DFT results

Within DFT-r2SCAN, Mg2Ni3In [P6_3/mmc] is found to have a volume per atom of 14.9 Å^3/atom. Sr8NiZn2 [C2/m] was studied in r2SCAN+rVV10, where its volume per atom equals 43.1 Å^3/atom.